Simulation summary

crystal, symmetry, case, method, remark, result
WMoAl10, P312, +2% biaxial strain in the (10-10) plane, DFT-PBEsol, -, calculated VBM–CBM gap 0.00 eV
Mo₃WNb, Fmm2, (001) in-plane biaxial strain of -1%, revPBE, -, electronic density of states near the Fermi level (within about 0.2 eV) 0.515 states/eV per atom; direction-averaged in-plane stress σ_ip (positive for tension) -4.175 GPa
In₃AsSb₂, P3m1, (0001) in-plane biaxial strain of +0.5%, DFT-PBEsol, -, length of lattice vector a 4.535 Å; length of lattice vector c 11.02 Å; crystal density 5.608 g cm⁻³; mean NN distance 2.734 Å; distance from indium to the closest atom in its first coordination shell 2.641 Å; distance from indium to the furthest atom in its first coordination sphere 2.830 Å
In2GaSb2As, Imm2, -, MACE-MPA-0 (machine-learned potential), -, Debye temperature from elastic constants 201.1 K
VZr3SSe7, P3m1, on the lattice of HfZr3SSe7, PBE+D3(BJ), -, mean NN distance 2.636 Å; average nearest-neighbor distance at the 6-coordinate V site 2.563 Å
CaHI, -, 2D form, PBE0@PBE, -, electron affinity 1.69 eV
ordered MoS₁.₅Te₀.₅, P3m1, -, DFT-PBE, -, calculated VBM–CBM gap 0.28 eV
AgYGe, P6̄2m, -, SCAN, "doubtful: the k-mesh, or the interpolation on it, may be too coarse", electronic density of states near the Fermi level (within about 0.2 eV) 0.119 states/eV per atom